isolated Ca atom on free-standing monolayer h-BN with a four-atom hole (one N and its 3 neighbours) passivated by one H on each of its 6 rim atoms by r2SCAN+rVV10 (remark: not checked against measurements) -> barrier to pass through the sheet from where it lands 1.11 eV